Simulation summary

crystal  case  method  shortest Ge-Ru distance from the solute [Å]  Bader charge of the germanium solute [e]  Voronoi atomic volume of segregated Ge [Å3]
(21-31) twin in hcp Ru doped with Ge at the boundary  most stable site, one solute atom per 0.93 nm²  r2SCAN meta-GGA  2.40  0.19  14.1